Computed values

r2SCAN run on Rb2GeBr4(010) (No. 62), terminated at a different atomic plane (remark: may be polar) finished: γ_surf = 0.37 J/m2
r2SCAN+rVV10 run on CsLi2Bi (No. 59) finished: bulk modulus = 16 GPa